Calculated properties

O6 Pt1 Sr4 (R3̄c, no. 167) by r²SCAN => ΔH_f -2.50 eV/atom
Ca1 O3 Zn2 (Immm, no. 71) by r²SCAN => ΔH_f -2.05 eV/atom
Cu1 Nb1 Te2 (P2₁/m, no. 11) by r²SCAN => ΔH_f -0.40 eV/atom
Cs3 Nd1 O8 P2 (P2₁/m, no. 11) by r²SCAN => ΔH_f -2.76 eV/atom